Calculated properties

When the reaction H* → H(g) (desorption of a radical) at a surface As atom on otherwise adsorbate-free β2(2×4) GaAs(001) (a neighbouring As bears nothing, the dimer is a top one, 2.55 nm² cell) is calculated with RPBE//r2SCAN+rVV10 (remark: not checked against measurements), the desorption energy is 1.59 eV.
When the reaction CH3* → CH3(g) (desorption of a radical) at a surface C atom on otherwise H-covered diamond(001)-2×1 (a neighbouring C bears H, 1.01 nm² cell) is calculated with ωB97M-V//r2SCAN+rVV10 (remark: not checked against measurements), the desorption energy is 4.24 eV.